Calculated properties

With HSE06, we obtain for Y₆BS₅ (space group C2/m) a calculated band gap of 0.0 eV.
With r²SCAN, we obtain for the (010) surface of Fe5Ir (space group Cmmm) (13.0 Å film) a density of states within about 0.2 eV of the Fermi level of 0.606 states/eV per atom, a spin polarisation near the Fermi level of -55.31 % and a largest spin moment on one atom of 3.310 μB.